Simulation summary

C (Fd3̄m), O_C-S_C complex, charge +1, spin 1/2, about Cs symmetry, nucleus: C with 4 C at 1.54 to 1.55 Å, 2.51 Å from the atom with the most spin, mean of 2 alike; HSE06; principal ¹³C hyperfine coupling constant of smallest magnitude 13.2 MHz; A(¹³C) principal value (second largest in magnitude) 13.7 MHz; principal ¹³C hyperfine coupling constant of largest magnitude 17.9 MHz; part of the ¹³C hyperfine constant a_iso due to core-electron spin polarization -0.85 MHz
alpha-Al₂O₃, C_Al-La_Al complex, charge 0, spin 1/2, about C1 symmetry, nucleus: C with 3 O at 1.34 to 1.42 Å, part of the defect and with the most spin; HSE06; principal ¹³C hyperfine coupling constant of smallest magnitude 602 MHz; A(¹³C) principal value (second largest in magnitude) 603 MHz; principal ¹³C hyperfine coupling constant of largest magnitude 825 MHz; part of the ¹³C hyperfine constant a_iso due to core-electron spin polarization -71.7 MHz
β-Ga₂O₃, C_O-Si_Ga complex, charge 0, spin 1/2, on the Ga site with 4 O at a mean 1.84 Å and the O site with 3 Ga at a mean 1.87 Å, about C1 symmetry, nucleus: C with 1 Si at 1.77 Å and 2 Ga at 1.89 to 1.94 Å, part of the defect and with the most spin; HSE06; principal ¹³C hyperfine coupling constant of smallest magnitude 6.23 MHz; A(¹³C) principal value (second largest in magnitude) 7.37 MHz; principal ¹³C hyperfine coupling constant of largest magnitude 215 MHz; part of the ¹³C hyperfine constant a_iso due to core-electron spin polarization -80.2 MHz
4H-SiC (P6₃mc), Ga replacing Si complexed with vanadium replacing Si, 4H polytype, charge -1, spin 1/2, on the hexagonal site of Si and the quasi-cubic site of Si, about Cs symmetry, nucleus: C with 2 Si at 1.84 Å, 1 V at 1.92 Å and 1 Ga at 2.02 Å, 1.92 Å from the atom with the most spin; HSE06; principal ¹³C hyperfine coupling constant of smallest magnitude -21.5 MHz; A(¹³C) principal value (second largest in magnitude) -21.7 MHz; principal ¹³C hyperfine coupling constant of largest magnitude -27.6 MHz; part of the ¹³C hyperfine constant a_iso due to core-electron spin polarization 4.82 MHz